DFT results

crystal	case	theory	remark	result
reaction CH3C(CH2)C(CH3)CH2O* → dmbd* + O* on Ru(10-15)	dmbd: 2,3-dimethylbutadiene	harmonic transition-state theory on r2SCAN+rVV10//rev-vdW-DF2	the same calculation in rev-vdW-DF2 missed its lab check on barriers	log10 of the forward rate constant in s⁻¹ (200 °C) 5.0; log10 of the forward rate constant in s⁻¹ (300 °C) 6.4; log10 of the forward rate constant in s⁻¹ (400 °C) 7.4; log10 of the backward rate constant in s⁻¹ (300 °C, per site at unit coverages) -6.7
surface reaction MoO(ads) → Mo(ads) + O(ads) on Mo(111)	-	harmonic transition-state theory on optB88-vdW//rev-vdW-DF2	the same calculation in rev-vdW-DF2 missed its lab check on barriers	log10 of the forward rate constant in s⁻¹ (200 °C) 3.9; log10 of the forward rate constant in s⁻¹ (300 °C) 5.5; log10 of the forward rate constant in s⁻¹ (400 °C) 6.6; log10 of the backward rate constant in s⁻¹ (300 °C, per site at unit coverages) 7.3
surface step CHCHCHCHCCHC* + O* → CCHCHCHCCHC* + OH* on the (111) face of rhodium	-	harmonic transition-state theory on r2SCAN+rVV10//rev-vdW-DF2	the same calculation in rev-vdW-DF2 missed its lab check on barriers; the slab's lower magnetic state isn't used	log10 of the forward rate constant in s⁻¹ (200 °C, per site at unit coverages) -0.8; log10 of the forward rate constant in s⁻¹ (300 °C, per site at unit coverages) 1.7; log10 of the forward rate constant in s⁻¹ (400 °C, per site at unit coverages) 3.5; log10 of the backward rate constant in s⁻¹ (300 °C, per site at unit coverages) 1.2